Calculated properties

trigonal As2In4Se9 (space group #157)
functional: r²SCAN+rVV10
formation energy per atom: -0.48 eV atom⁻¹

BiCuOSe (space group P4/nmm)
functional: phonons at Γ and the response to a field (r²SCAN)
static relative permittivity supplied to AMSET: 103.7
effective polar-optical-phonon (POP) energy: 27 meV

orthorhombic Ca3GeO (space group #62)
functional: r²SCAN, of the electrons alone, at long wavelengths
Δn: 0.012
refractive index (RI): 3.599

ZnSnO2 (space group C2/m)
functional: strained cells' stresses (r²SCAN)
P-wave modulus (AMSET input): 69 GPa

tetragonal InN (indium(III) nitride) (space group #136)
functional: Meep, on r²SCAN with the gap of HSE06
wire-grid polarisation extinction ratio for 193 nm light: 31.8 dB
optical transmission through the wire-grid polarizer (WGP) at 193 nm: 29 %

SiSeS (space group P3221)
functional: r²SCAN
density: 1.92 g/cm³
energy above the convex hull of competing phases: 32 meV/atom
energy of cohesion: 3.98 eV atom⁻¹
experimental value: SiSeS (phase not stated): density = 2.63 g/cm³ (orthorhombic, shock-synthesised)

tetragonal SeS (selenium monosulfide) (space group #129)
functional: r²SCAN+rVV10
density: 3.74 g/cm³
energy of cohesion: 2.68 eV atom⁻¹
DOS at the Fermi level: 0.329 per eV per atom
experimental value: SeS (phase not stated): density = 3.056 g/cm³ (273 K)

monoclinic O8S2Te (space group #5)
functional: r²SCAN+rVV10
bulk elastic modulus: 27 GPa